{"compound": "net deposition reaction Ti(C6H6)2 (g) + 4 SiH2I2 (g) -> TiSi2 (s) + 2 C6H6 (g) + 2 SiI4 (g) + 4 H2 (g)", "method": "optB88-vdW//rev-vdW-DF2", "remark": "this method missed its lab check, putting depositions too far uphill", "reaction energy without zero-point or thermal corrections [eV]": -1.66, "Gibbs free energy change at 200 °C for gaseous reactants and products each at 1 bar [eV]": -3.01, "Gibbs free energy change at 300 °C for gaseous reactants and products each at 1 bar [eV]": -3.27, "Gibbs free energy change at 400 °C for gaseous reactants and products each at 1 bar [eV]": -3.53}
{"compound": "MgZn7Se8", "space_group": "F-43m", "system": "interstitial P, an ordered alloy", "method": "r²SCAN", "remark": "the guest may have taken a host atom's site", "phosphorus Bader net charge at a total defect charge of +3 [e]": 0.38}
{"compound": "first reaction intermediate in the hydrolytic scission of the Si–O linkage of Si(OSiH3)F2–OSiH3 (modelling SiO2) by H2O in water", "system": "1 further explicit water, in pure water, associative path; at this point: adduct", "method": "B3LYP-D4/C-PCM", "length of the Si–O bond to the leaving group [angstrom]": 1.637}
{"compound": "gaseous InMe2(nPr)", "system": "name: dimethyl(propyl)indium", "method": "binary-encounter-Bethe (BEB) theory on G0W0 levels//ωB97X-D3(BJ)", "remark": "not checked against measurements", "Maxwellian electron-impact ionization rate coefficient at Te = 2 eV [m³/s]": 6.3e-16, "Maxwellian electron-impact ionization rate coefficient at Te = 3 eV [m³/s]": 4.7e-15, "Maxwellian electron-impact ionization rate coefficient at Te = 5 eV [m³/s]": 2.9e-14, "Maxwellian electron-impact ionization rate coefficient at Te = 10 eV [m³/s]": 1.5e-13}
{"compound": "Cu(P(CH3)3)(acac) adsorbed on Al/Cu-terminated η2-CuAl(001) (axes b < c < a)", "system": "acac: acetylacetonate", "method": "detailed balance with unit sticking on optB88-vdW//rev-vdW-DF2", "remark": "the same calculation in rev-vdW-DF2 missed its lab check on binding energies", "log10 of the rate constant for desorption in s⁻¹ at 200 °C": -17.9, "log10 of the rate constant for desorption in s⁻¹ at 300 °C": -11.5, "log10 of the rate constant for desorption in s⁻¹ at 400 °C": -7.1}
{"compound": "the gas-phase ligand exchange TiH3F + SiH4 → TiH4 + SiH3F", "method": "transition-state theory with Eckart tunneling on PBE0-D3(BJ)//ωB97X-D3(BJ)", "remark": "not checked against measurements", "log10 rate constant (cm3 molecule-1 s-1, 100 °C, high-P limit)": -27.2, "log10 rate constant (cm3 molecule-1 s-1, 200 °C, high-P limit)": -23.5, "log10 rate constant (cm3 molecule-1 s-1, 300 °C, high-P limit)": -21.1, "log10 rate constant (cm3 molecule-1 s-1, 400 °C, high-P limit)": -19.6}
{"compound": "beta-Ga2O3", "system": "Ir-for-Ga substitution (IrGa), at the Ga site with 6 O neighbors (average distance 2.00 Å), spin moment 1 μB in the +1 charge state and 0 μB in the 0 charge state", "method": "DD-r2SCAN", "remark": "such values missed their lab check", "PL band width W(0 K) for electron capture by the +1 state [eV]": 0.54}
{"compound": "bilayer of PtSSe (Se-Pt-S from the bottom) on SnS2 in AbC BaC stacking", "system": "registry given bottom first, anions in caps, strained to a shared lattice constant a", "method": "optB86b-vdW", "remark": "not checked against measurements", "VBM relative to the vacuum level above [eV]": -6.510, "CBM vs. vacuum (top surface) [eV]": -6.246}
{"compound": "amorphous indium gallium zinc oxide with an atomic ratio of In:Ga:Zn = 3:2:1", "system": "O atom (bonded to 3 In and 1 Ga; to 2 In and 1 Ga without the defect; 3.89 Å from the defect) at an O vacancy (charge +2; the missing O was bonded to 3 In and 1 Zn; nearest metals In at 2.3 Å, In at 2.3 Å, Zn at 2.5 Å, In at 2.5 Å and Ga at 3.4 Å)", "method": "r²SCAN", "remark": "such values missed their lab check; a learned potential made the glass; includes a lasting rearrangement of the glass", "NQCC C_Q for ¹⁷O [MHz]": 2.99, "EFG tensor asymmetry": 0.30}
{"compound": "amorphous indium gallium zinc oxide with an atomic ratio of In:Ga:Zn = 2:1:2", "system": "O atom (bonded to 3 In and 1 Zn at 1.95 to 2.23 Å), pristine, quenched model 7", "method": "LAK on r2SCAN geometries", "remark": "such values missed their lab check; a learned potential made the glass", "NQCC C_Q for ¹⁷O [MHz]": -1.93}
{"compound": "MoSi2", "space_group": "I4/mmm", "system": "antisite disorder, long-range order parameter 0.90, where 1 is ordered and 0 random, begun with parallel moments, atoms at rest, averaged over directions", "method": "r2SCAN + Kubo-Greenwood on PBEsol geometries", "remark": "not checked against measurements; the true value may be far higher, owing to localization; the host has few or slow carriers, so it may be off severalfold; this functional tends to overestimate metals' moments; relaxed without spin", "spin-up residual resistivity (spin parallel to the initial moments) [μΩ-cm]": 950, "residual electrical resistivity of the down-spin subband alone (initial moments taken as spin up) [μΩ-cm]": 960}
{"compound": "W", "space_group": "Pm-3n", "system": "Sc on W's site, the lowest of the inequivalent sites", "method": "PBEsol on r2SCAN geometries", "remark": "not checked against measurements", "E_sol(Sc) vs. bulk Sc [eV]": 0.59}